r²SCAN gives OsBeSi (space group Pnma, no. 62) a cell volume per atom of 11.4 Å³ per atom.
r²SCAN predicts that NaCrTe$_{2}$ (space group P6$_{3}$mc, no. 186) has a current spin polarization along the optimal direction of 0.00 %, a max. AM spin splitting of 0.00 eV, an average altermagnetic spin splitting of 0.000 eV and a stabilization energy of the best altermagnetic state over the best non-altermagnetic state of -0.5 meV per magnetic atom.
r²SCAN gives Na3FeSc2Ir2O9 (space group P-6m2) a cell volume per atom of 11.3 Å³ per atom.
r²SCAN+U predicts that LiNiMnRuO$_{6}$ (space group R3, no. 146) has a bulk modulus of 148 GPa.
HSE06 predicts that YFeO$_{3}$ (space group P6$_{3}$cm, no. 185) has a total magnetic moment per atom of 0.00 Bohr magnetons per atom.
r²SCAN predicts that MoCr$_{3}$C$_{2}$ (space group P-3m1, no. 164) has a bulk modulus of 158 GPa.
r²SCAN predicts that SrIr2O5 (space group C2/m) (remark: the magnetic order is undecided) has a site magnetic moment (max.) of 0.39 Bohr magnetons, a volume magnetization μ$_{0M}$ of 0.06 T, a magnitude of the spin polarisation P at the Fermi energy of 5 % and an energy of the lowest non-ferromagnetic order relative to the ferromagnetic state of -8 meV per magnetic atom.
r²SCAN predicts that Li4CaSeI4 (space group I4/mmm) has a cell volume per atom of 27.5 Å³ per atom.
r²SCAN+rVV10 predicts that Ti2S3 (space group C2/m) has an enthalpy of formation of -1.67 eV per atom.
r²SCAN gives MgAl$_{2}$SiC$_{3}$ (space group Pnma, no. 62) a calculated electronic band gap of 2.49 eV.
r²SCAN predicts that MnAlSn (space group Cmcm) has a cell volume per atom of 18.1 Å³ per atom.
r²SCAN predicts that PtHfIrO$_{6}$ (space group Pmn2$_{1}$, no. 31) has a cell volume per atom of 11.6 Å³ per atom.
r²SCAN predicts that Ag$_{2}$IrWO$_{6}$ (space group P2$_{1}$/m, no. 11) has an enthalpy of formation of -1.15 eV per atom.
r²SCAN+rVV10 gives AuTaWTe$_{5}$ (space group P6$_{3}$mc, no. 186) an enthalpy of formation of -0.10 eV per atom.
r²SCAN gives Ti$_{3}$Nb$_{2}$Mn$_{7}$ (space group P-3m1, no. 164) a cell volume per atom of 14.6 Å³ per atom.
r²SCAN predicts that a (10-12)-oriented ZrMnAs$_{2}$ surface (space group P-3m1, no. 164) has a surface energy γ of 0.74 J m⁻².
r²SCAN gives a (100)-oriented BiPaHfO$_{6}$ surface (space group C2/m, no. 12) a surface energy γ of 0.73 J m⁻².
r²SCAN predicts that GdRu$_{3}$B$_{2}$ (space group P6/mmm, no. 191) has an enthalpy of formation of -0.48 eV per atom.
r²SCAN gives Ta3C (space group P6322) a density ρ of 15.20 g/cm³, a formation energy with respect to competing phases of 142 meV atom⁻¹, a cohesive energy (E$_{coh}$) of 8.25 eV per atom and an electronic density of states at the Fermi level N(E$_{F}$) of 0.54 per eV per atom.
r²SCAN gives Ta$_{3}$CoB$_{4}$ (space group Cmcm, no. 63) a total magnetic moment per atom of 0.00 Bohr magnetons per atom.
r²SCAN+rVV10 gives Cd3TeSe2 (space group Fdd2) a total magnetic moment per atom of 0.00 Bohr magnetons per atom.
a test of r²SCAN+U's magnetic order (no splitting calculated) predicts that Ruddlesden–Popper Sr$_{3}$V$_{2}$O$_{7}$ (space group I4/mmm, no. 139) (remark: not an altermagnet) has a mean AM spin splitting at the HSE06 level of 0.000 eV.
PBEsol+DMFT at 600 K with a fixed double counting, paramagnetic gives CsCl-type FeCo (double counting: fixed, bands: pbesol, kelvin: 600) a calculated paramagnetic-phase band gap from dynamical mean-field theory of 0.0 eV, a largest long-lived local moment along one axis in paramagnetic DMFT of 2.40 Bohr magnetons and a largest single-axis instantaneous local moment from dynamical mean-field theory of 2.67 Bohr magnetons. Measurements on FeCo (phase not stated) find a band gap of 0 eV (metallic, no gap).
r²SCAN gives NdTi5Sb (space group I4mm) a cell volume per atom of 20.6 Å³ per atom.
r²SCAN predicts that La3RuPb (space group Cmcm) has a cell volume per atom of 32.3 Å³ per atom.
r²SCAN+rVV10 gives ScAlP$_{2}$ (space group Pmm2, no. 25) an enthalpy of formation of -1.17 eV per atom.
PBEsol with spin-orbit coupling predicts that CaAgBi (space group Pnma, no. 62) has an E$_{inv}$ (PBEsol, negative for inverted bands) of -0.60 eV.
r²SCANh gives Ti$_{2}$ON$_{2}$ (space group Ibca, no. 73) a cell volume per atom of 10.4 Å³ per atom.
HSE06 gives W$_{9}$O$_{3}$N$_{13}$ (space group Cm, no. 8) an enthalpy of formation of -0.60 eV per atom.
r²SCAN+rVV10 gives Cu2TiS3 (space group Pmmn) (no spin) a cell volume per atom of 18.9 Å³ per atom.
r²SCAN gives ThOs$_{4}$B$_{4}$ (space group P4$_{2}$/n, no. 86) a bulk modulus of 288 GPa.
r²SCAN gives Ti$_{2}$MoCr (space group C2/m, no. 12) an enthalpy of formation of -0.01 eV per atom.